Task: estimate the DFT (r2SCAN) result for the (Cᵢ–Oᵢ) defect complex in 4H-SiC in P6₃mc (spin magnetic moments of 0 and 1 μB in charge states +2 and +1, respectively) (remark: from an extrapolated curve; such barriers missed their lab check, and real ones can be far lower).
Answer: classical electron-capture energy barrier from the crossing of the configuration-coordinate curves, initial charge +2 1.56 eV